First-principles data

Task: estimate the DFT-HSE06 result for Li on Ga's site next to a vacancy of O in beta-Ga2O3 (space group C2/m) (charge -1, spin 1/2, on the O site with 3 Ga at a mean 1.91 Å and the Ga site with 6 O at a mean 2.00 Å, about C1 symmetry) (remark: this charge is never the stable one).
Answer: total net spin on gallium atoms 0.62 electrons, total net spin on lithium atoms 0.03 electrons and total net spin on oxygen atoms 0.35 electrons

Task: estimate the r²SCAN on HSE06 geometries result for the Mn(Ga)-Zn(Ga) complex in wurtzite GaN (charge state +1, S = 1, approximately Cs symmetry).
Answer: total net spin on gallium atoms 0.11 electrons, total net spin on manganese atoms 1.96 electrons, total net spin on nitrogen atoms -0.08 electrons and total net spin on zinc atoms 0.01 electrons

Q: What does PBEsol on HSE06 geometries give for Zn on Ga's site next to Zn on Ga's site in zinc-blende GaP (space group F-43m) (charge -1, spin 1/2, about C2v symmetry) (remark: probably depends on the cell's size)?
A: The total net spin on gallium atoms is 0.11 electrons, the total net spin on phosphorus atoms is 0.83 electrons and the total net spin on zinc atoms is 0.06 electrons.